Er₆MnSi₂S₁₄ [#143] / PBE / formation enthalpy: -1.9 eV per atom
SiSn [#221] / LAK (remark: doubtful: it includes the strain energy of another functional's geometry) / formation enthalpy: 0.9 eV per atom